Calculated properties

We ran r2SCAN+rVV10 with HSE06 band edges on P42/m La2Pd2O5(110) on Pnma YScO3(110) and found that its E_v(film) - E_v(substrate) is 1.37 eV and its E_c(film) - E_c(substrate) is -2.07 eV.
We ran r2SCAN+rVV10 with HSE06 band edges on a C(111) (Fd-3m)/SrH2(001) (Pnma) stack, coincidence cell 3 and found that its E_v(film) - E_v(substrate) is 2.01 eV and its E_c(film) - E_c(substrate) is 3.10 eV.
When a ZnSe(100) (F-43m)/Ba2ZnO3(001) (C2/c) stack is calculated with r2SCAN+rVV10 with HSE06 band edges, the E_v(film) - E_v(substrate) is 1.18 eV and the E_c(film) - E_c(substrate) is -0.944 eV.
When a SrZrO3(110) (Pm-3m)/BaSnO3(110) (Pm-3m) stack, coincidence cell 3 is calculated with r2SCAN+rVV10 with HSE06 band edges, the E_v(film) - E_v(substrate) is 0.268 eV and the E_c(film) - E_c(substrate) is 2.53 eV.